Ru4RhAl5 [P4/m] by hybrid DFT (HSE06) -> calculated bandgap energy 0.00 eV